{"compound": "c-indium(III) oxide", "system": "pair made of a vacant indium site and nitrogen substituting for oxygen, charge +1, spin 1/2, on the In site with 6 O at a mean 2.19 Å, about C1 symmetry, nucleus: In with 6 O at 2.14 to 2.25 Å, 3.0 Å from the atom with the most spin", "method": "r2SCAN on HSE06 geometries", "remark": "this charge is never the stable one", "¹¹⁵In nuclear quadrupole coupling constant [MHz]": 144, "Voronoi spin population of the atom [electrons]": 0.010}
{"compound": "gas-phase silyl group transfer between BBr3 and Si2Cl6 producing BBr2SiCl3 and SiBrCl3", "method": "r2SCAN-D4//ωB97X-D3(BJ)", "remark": "not checked against measurements", "Δ‡H at 298 K (singlet PES, referenced to separated reactants) [kJ mol⁻¹]": 234.9}
{"compound": "amorphous In-Ga-Zn oxide (In:Ga:Zn = 2:3:1)", "system": "Ga atom (bonded to 4 O; 3.89 Å from the defect) at an O vacancy holding one H (charge +1; as H on metal; the missing O was bonded to 2 In and 1 Ga; nearest metals Ga at 1.9 Å, In at 1.9 Å, In at 2.5 Å, Ga at 2.9 Å and Zn at 3.0 Å)", "method": "HSE06 on r2SCAN geometries", "remark": "such values missed their lab check; a learned potential made the glass", "⁷¹Ga quadrupole coupling C_Q (eQV_zz/h) [MHz]": -10.8}
{"compound": "OsAl", "space_group": "Pm-3m", "system": "Ti impurity, rich limits set by the pure elements or spontaneous vacancies, ignoring other compounds", "method": "RPBE on r2SCAN geometries", "remark": "the same calculation in r2SCAN missed its lab check; this route is in doubt", "equilibrium activation energy Q for diffusion via Os vacancies in the Os-rich limit, measured from its lowest-energy site [eV]": 5.17, "Al-rich equilibrium activation enthalpy of diffusion via V_Os, with its most stable site as the zero of energy [eV]": 3.08}
{"compound": "corundum-type gallium(III) oxide", "system": "copper substituting for gallium, neutral, 2 unpaired electrons, averaged over directions", "method": "r2SCAN + T-matrix and Boltzmann transport", "remark": "this method missed its lab check; leaves out scattering by the defect's spin or reorientation", "concentration of defects at which the phonon thermal conductivity at 300 K falls by 10% [cm⁻³]": 9.6e+20}
{"compound": "amorphous Ga-Zn-O with Ga:Zn = 1:1", "system": "Zn atom (neighbours O at 1.88, 1.93, 2.01 and 2.25 Å; nearest metal Ga at 2.84 Å; 2.48 Å from the defect) at interstitial H (charge +1; as a hydroxyl; nearest metals Ga at 2.3 Å, Zn at 2.4 Å, Zn at 2.5 Å, Ga at 2.7 Å and Ga at 2.8 Å)", "method": "HSE06 ΔSCF on r2SCAN geometries", "remark": "not checked against measurements; a learned potential made the glass; without the cell's charged background, about 0.2 eV higher per unit of positive charge", "Zn 2p core-level binding energy shift relative to the Zn average in the defect-free film [eV]": 0.72}
{"compound": "amorphous InGaZnO_x (In/Ga/Zn molar ratio 3/1/1)", "system": "H atom (neighbours Ga at 1.76 Å (which has 5 O), In at 1.88 Å (4 O); nearest O at 2.47 and 2.50 Å) at interstitial H (charge -1; as H on metal; nearest metals Ga at 1.8 Å, In at 1.9 Å, Zn at 3.0 Å, In at 3.4 Å and In at 3.4 Å)", "method": "LAK on r2SCAN geometries", "remark": "such values missed their lab check, which had only other elements; a learned potential made the glass; usually not the lowest form at this charge", "NQCC C_Q for ²H [MHz]": 0.063, "η (EFG)": 0.23}
{"compound": "gas-phase oxidative addition MoCp2 + SiH2Cl2 → Mo(SiH2Cl)Cp2Cl", "method": "ωB97M-V//ωB97X-D3(BJ)", "remark": "this method missed its lab check on transition metals' reaction enthalpies", "Gibbs free energy change for the reaction at 300 °C and 1 bar [kJ mol⁻¹]": -10.6, "Gibbs free energy change for the reaction at 400 °C and 1 bar [kJ mol⁻¹]": 9.0}
{"compound": "the reaction Mo(NH3)I2* → Mo(NH3)I* + I* on Mo/N-terminated β-Mo2N(001)", "method": "r2SCAN+rVV10//rev-vdW-DF2", "remark": "the same calculation in rev-vdW-DF2 missed its lab check; the saddle has no imaginary mode on a rigid slab; the saddle is mainly another motion than the bond's breaking", "energy barrier for the surface reaction from the adsorbed initial state [eV]": 0.02}
{"compound": "scission of the boron–oxygen bond of BF2-OSi(OH)3, a cluster model of borosilicate glass, by HF plus H3PO4 in water", "system": "3 further explicit waters, etchant at 1 mol/L, its parts already together, associative path", "method": "ωB97M-V/SMD//B3LYP-D4", "remark": "this method missed its lab check; in ωB97M-V/SMD it lies below a neighboring minimum, so is no barrier from that side", "first transition-state Gibbs energy referenced to infinitely separated reactants (boron–fluorine bond formation and 2 hydrogen transfers, 25 °C) [kJ mol⁻¹]": 16.9, "ΔG of TS2 vs. separated reactants (H transfer, 25 °C) [kJ mol⁻¹]": -30.1}
{"compound": "amorphous In-Ga oxide (In:Ga = 1:2)", "system": "O atom (bonded to 2 In and 1 Ga; 2.94 Å from the defect) at an O vacancy (charge 0; the missing O was bonded to 1 In and 2 Ga; nearest metals In at 1.6 Å, Ga at 1.7 Å, Ga at 2.4 Å, Ga at 3.2 Å and Ga at 3.7 Å)", "method": "HSE06 on r2SCAN geometries", "remark": "such values missed their lab check; a learned potential made the glass", "nuclear quadrupole coupling constant C_Q of ¹⁷O [MHz]": 5.95}
{"compound": "interstitial Ir in organosilicate glass (SiCOH) with a methyl-to-Si ratio of 1", "system": "charge +1, mean over cells", "method": "r²SCAN", "remark": "not checked against measurements; the glass is a bond-switching model; a saddle is unconfirmed; a lower path may be missing", "energy barrier to migrate 10 Å from the most stable site [eV]": 2.64}
{"compound": "amorphous In-Ga-Zn oxide (In:Ga:Zn = 1:2:1)", "system": "O atom (bonded to 1 In and 2 Ga; 3.01 Å from the defect) at an O vacancy holding one H (charge +1; as H on metal; the missing O was bonded to 1 In, 1 Ga and 1 Zn; nearest metals Zn at 2.0 Å, Ga at 2.0 Å, In at 2.9 Å, Ga at 3.1 Å and Ga at 3.2 Å)", "method": "r²SCAN", "remark": "such values missed their lab check; a learned potential made the glass", "nuclear quadrupole coupling constant C_Q of ¹⁷O [MHz]": 6.00, "η (EFG)": 0.15}
{"compound": "pristine AlN(10-10)", "system": "surface Al atom (bonded to 3 N, and to N of the adsorbate; 0.2 Å above the adsorbate-free surface's top heavy atom) beside the adsorbed product of the step SiH3(NiPr2) → SiH3* + NiPr2*, coverage 1.08 per nm²", "method": "HSE06 ΔSCF on r2SCAN+rVV10 geometries", "remark": "its lab check passed, but had no case like this; the product may have lower forms", "Al 2p3/2 binding energy shift relative to the substrate peak [eV]": 0.73}
{"compound": "short-circuited Ru(0001)/HfO2(111)/Ru(0001) capacitor with a polar Pca2_1 film", "system": "6 cation planes thick, hcp Ru strained to fit the film, abrupt single-domain model, polarization counted from cubic fluorite, polarized from bottom to top, with one O vacancy just above cation plane 4 from the bottom (by its place in the cubic fluorite), on a site that is threefold in the bulk, one per 45 Å², neutral cell", "method": "PBEsol with a finer k-mesh on r2SCAN+rVV10 geometries", "remark": "not checked against measurements; the defect may be spread over several sites; includes a change in the film far from the defect", "vacancy formation energy E_f (O2 reference at 0 K, no correction) [eV]": 6.11}
{"compound": "adsorbed Ti monomer on compressively strained Au(111) (3%, biaxial)", "method": "r2SCAN+rVV10", "remark": "the adatom is metastable, as it's lower once it enters or rearranges the surface", "energy change for site exchange with a surface atom [eV]": -1.569}
{"compound": "a Ga dangling bond (backed by two As and one O) with Mg in place of the Ga near the interface of Al2O3 on cation-terminated In0.5Ga0.5As(001)", "system": "0.4 Å into the In0.5Ga0.5As from interface 1, the upper cation-terminated (001) face of In0.5Ga0.5As against Al2O3", "method": "HSE06", "remark": "one site in one model; a hybrid's energy for a metal is a doubtful reference; not checked against measurements", "passivation reaction energy (negative if exothermic) exchanging atoms with hcp Mg and α-Ga (Fermi level at mid-gap of In0.5Ga0.5As) [eV]": -1.34}
{"compound": "solid LaF3", "space_group": "P-3c1", "system": "etch reaction LaF3(s) + 3 CF3COOH(g) → La(CF3COO)3(g) + 3 HF(g)", "method": "ωB97M-V//r2SCAN+rVV10", "remark": "only r2SCAN+rVV10 has a lab check's verdict", "overall reaction energy, normalised to the number of atoms removed [eV]": 4.26}
{"compound": "interstitial O near the interface of SiO2 on 4H-SiC(1-100)", "system": "0.1 Å into the amorphous SiO2 from interface 2, bonded to 1 C + 2 Si at charge +2, bonded to 2 Si at charge -2, Fermi level at the VBM of 4H-SiC, against O2 molecules", "method": "r²SCAN", "remark": "one site in one model; its rebonding leaves an atom further out short of a bond; its depth differs with its charge; not checked against measurements", "E_f (q = -1) [eV]": 1.38, "E_f (q = -2) [eV]": 3.06}
{"compound": "alpha-TeO2", "space_group": "P41212", "system": "interstitial Fe", "method": "r²SCAN", "remark": "this charge state isn't settled", "shortest Fe–O bond length, q = +5 [Å]": 1.69, "shortest Fe–O bond length, q = +4 [Å]": 1.83, "shortest Fe–O bond length, q = +3 [Å]": 1.88, "shortest Fe–O bond length, q = +2 [Å]": 1.96, "shortest Fe–O bond length, q = -1 [Å]": 1.83, "shortest Fe–O bond length, q = -3 [Å]": 1.90}
{"compound": "amorphous InGaZnO_x (In/Ga/Zn molar ratio 5/1/3)", "system": "Zn atom (bonded to 4 O; 3.80 Å from the defect) at interstitial H (charge +1; as a hydroxyl; nearest metals Zn at 2.4 Å, Ga at 2.4 Å, In at 2.4 Å, In at 2.5 Å and Zn at 2.6 Å)", "method": "HSE06 on r2SCAN geometries", "remark": "such values missed their lab check; a learned potential made the glass", "⁶⁷Zn C_Q [MHz]": -38.7}
{"compound": "Si2Cl6 adsorbed on silicon-terminated IrSi(011) (lattice axes b < a < c) with a precoverage of 7.6 Si per nm²", "system": "1.57 nm² cell", "method": "rev-vdW-DF2", "q_Bader(ads) [e]": -0.09, "work function change upon adsorption, ΔΦ [eV]": 0.00, "harmonic ν_max of the adsorbate [1/cm]": 582}
{"compound": "cubic diamond (carbon)", "system": "substitutional zirconium dopant, charge +1, spin 1/2, about Cs symmetry, nucleus: Zr with 12 C at 1.90 to 2.65 Å, part of the defect, 1.9 Å from the atom with the most spin", "method": "r2SCAN on HSE06 geometries", "remark": "the isotropic part is numerically unsure by about 3 MHz; the isotropic part lacks core polarization; in a test radical the isotropic part was over 25% off the all-electron value", "a_iso(⁹¹Zr) [MHz]": 10.2}
{"compound": "baddeleyite (zirconium dioxide)", "system": "nickel substituting for zirconium, charge +1, spin 1/2, about C1 symmetry, nucleus: Zr with 7 O at 2.03 to 2.47 Å, 2.47 Å from the atom with the most spin", "method": "HSE06", "remark": "hardly checked against measurements for such a metal; a lower, rearranged state exists; the isotropic part is numerically unsure by about 3 MHz; the isotropic part lacks core polarization", "zirconium-91 principal hyperfine coupling (smallest in magnitude) [MHz]": 5.94, "intermediate-magnitude principal value of the ⁹¹Zr hyperfine tensor [MHz]": 6.33, "⁹¹Zr principal hyperfine coupling constant of largest magnitude [MHz]": 7.19}